DFT results

1. otherwise adsorbate-free Si0.5Ge0.5(001)-2×1, reaction H* + H* → H2(g) (recombinative desorption) at the two atoms of one dimer (Si-H and Si-H), 2.46 nm² surface cell: transition-state theory on rev-vdW-DF2//r2SCAN+rVV10 (remark: r2SCAN+rVV10 missed its lab check on barriers; one random arrangement of the alloy) log₁₀ of the first-order rate constant for barrier crossing at 400 °C, in s⁻¹ -3.1, log₁₀ of the first-order rate constant for barrier crossing at 600 °C, in s⁻¹ 0.7, log₁₀ of the first-order rate constant for barrier crossing at 800 °C, in s⁻¹ 3.1, log₁₀ of the first-order rate constant for barrier crossing at 1000 °C, in s⁻¹ 4.8